DFT results

With DFT (PBE), we obtain for a Cd dopant on an Al site in ScIn₂AlO₆ in R3, rhombohedral (1 in 4) a M_tot per cell of 0.999 μ_B and a largest local spin magnetic moment μ_spin of 0.099 μ_B.

Calculations on a neutral vacant N site (next to 3 Ge) in ordered Ge₁.₅Si₁.₅N₄ in R3, rhombohedral (28-atom cell) with DFT (LDA) (remark: doubtful) yield a M_tot per cell of 0.001 μ_B and a largest local spin magnetic moment μ_spin of 0.000 μ_B.

Calculations on Te substituting for Cl in a sheet of YLuCl6 (1 in 24) with RPBE yield a M_tot per cell of 1 μ_B and a largest local spin magnetic moment μ_spin of 0.900 μ_B.

With rev-vdW-DF2, we obtain for a Hg dopant on a Ga site in CrGaS₂Br₂ in Pmm2, orthorhombic (16.7% Hg) a M_tot per cell of 17 μ_B and a largest local spin magnetic moment μ_spin of 2.802 μ_B.

Calculations on N substituting for O in PbSb2O6-type CaSb2O6 in P-31m (16.7% N) with DFT (LDA) yield a M_tot per cell of 1 μ_B and a largest local spin magnetic moment μ_spin of 0.623 μ_B.

Calculations on an O dopant on a N site (site 2 of 2) in beta-silicon nitride in P6₃/m, hexagonal (1 in 16) with PBEsol+D3(BJ) (remark: doubtful) yield a M_tot per cell of 0.097 μ_B and a largest local spin magnetic moment μ_spin of 0.005 μ_B.

With r2SCAN+D3(BJ), we obtain for P substituting for Se in SnSSe in P21/m (1 in 8) a M_tot per cell of 0.999 μ_B and a largest local spin magnetic moment μ_spin of 0.285 μ_B.

Calculations on Nb substituting for Ge in HfGeO4 in I41/a (1 in 4) with DFT (PBE) yield a M_tot per cell of 1 μ_B and a largest local spin magnetic moment μ_spin of 0.396 μ_B.

Calculations on a neutral Sb interstitial in ordered InP₀.₅Sb₀.₅ in P4̄m2, tetragonal (32-atom cell) with WC (remark: doubtful) yield a M_tot per cell of 0.406 μ_B and a largest local spin magnetic moment μ_spin of 0.114 μ_B.

With DFT (LDA), we obtain for a neutral vacant B site (next to 4 P) in B₃P₂As in I4̄m2, tetragonal (30-atom cell) (remark: doubtful: the moment doesn't fit the electron count, so bands are partly filled on this k-mesh) a M_tot per cell of 0.693 μ_B and a largest local spin magnetic moment μ_spin of 0.111 μ_B.

With PBE+D3, we obtain for a Cd dopant on an In site in InGaAlAs₃ in Pmm2, orthorhombic (1 in 4) (remark: doubtful) a M_tot per cell of 0.025 μ_B and a largest local spin magnetic moment μ_spin of 0.004 μ_B.

With revPBE, we obtain for a neutral vacant Hg site in CeHgO₃ in R32, rhombohedral (30-atom cell) (remark: doubtful: the moment doesn't fit the electron count, so bands are partly filled on this k-mesh) a M_tot per cell of 1.33 μ_B and a largest local spin magnetic moment μ_spin of 0.160 μ_B.

Calculations on a neutral vacant P site (next to 2 B) in B₃AlP₄ in P4̄m2, tetragonal (32-atom cell) with MS2 (remark: doubtful) yield a M_tot per cell of 0.350 μ_B and a largest local spin magnetic moment μ_spin of 0.042 μ_B.

With DFT (r2SCAN), we obtain for a Co dopant on a Fe site in KFeSe₂ in C2/c, monoclinic (1 in 8) a M_tot per cell of 1 μ_B and a largest local spin magnetic moment μ_spin of 3.336 μ_B.

Calculations on a N dopant on an O site (site 2 of 3) in tungsten(VI) oxide in P2₁/c, monoclinic (4.17% N) with optB86b-vdW yield a M_tot per cell of 1 μ_B and a largest local spin magnetic moment μ_spin of 0.457 μ_B.

Calculations on an Al dopant on a Si site (site 1 of 2) in ordered Ge₀.₂₅Si₀.₇₅O₂ in C2, monoclinic (1 in 6) with DFT (PBEsol) yield a M_tot per cell of 1 μ_B and a largest local spin magnetic moment μ_spin of 0.139 μ_B.